formula & symmetry & theory & result \\
\hline
Fe2HfIn & Pmma & r²SCAN & states at Fermi level with spin-orbit coupling 0.53 per eV per atom \\
Bi1 C1 Y2 & R-3m, No. 166 & r²SCAN & states at Fermi level with spin-orbit coupling 0.30 per eV per atom \\
Co3 Ir3 Ru1 & P6$_3$/m, No. 176 & r²SCAN & states at Fermi level with spin-orbit coupling 1.01 per eV per atom; cohesive energy with spin-orbit coupling 5.52 eV/atom \\
As1 Te1 Tl5 & P2$_1$/m, No. 11 & r2SCAN+rVV10 & states at Fermi level with spin-orbit coupling 0.21 per eV per atom \\
Ta2Cr4Al3C3 & C2/c & r²SCAN & states at Fermi level with spin-orbit coupling 0.28 per eV per atom; cohesive energy with spin-orbit coupling 5.52 eV/atom \\
ErAgSn & P-62m & r²SCAN & states at Fermi level with spin-orbit coupling 0.13 per eV per atom \\
CaLaNi2Sb2 & P63/mmc & r²SCAN & states at Fermi level with spin-orbit coupling 0.46 per eV per atom \\
C3 Nb2 P3 Ta4 & C2/c, No. 15 & r²SCAN & states at Fermi level with spin-orbit coupling 0.31 per eV per atom; cohesive energy with spin-orbit coupling 7.17 eV/atom \\